Calculated properties

- Mn2CoSi3 (P21): DFT (r2SCAN) (remark: the magnetic order is undecided) magnetic moment 0.7 Bohr magnetons per atom
- CuSc2O4 (P212121): DFT (r2SCAN) magnetic moment 0.0 Bohr magnetons per atom
- rhombohedral PrCoO$_3$ (No. 167): r2SCAN+U (remark: 4f moments left out) magnetic moment 0.0 Bohr magnetons per atom
- Cs3Na2SiP3 (Cmce): LAK magnetic moment 0.0 Bohr magnetons per atom
- orthorhombic BiThPaO$_6$ (No. 44): DFT (r2SCAN) magnetic moment 0.0 Bohr magnetons per atom
- trigonal PtC (No. 149): r2SCAN+rVV10 (remark: the magnetic order is undecided) magnetic moment 0.2 Bohr magnetons per atom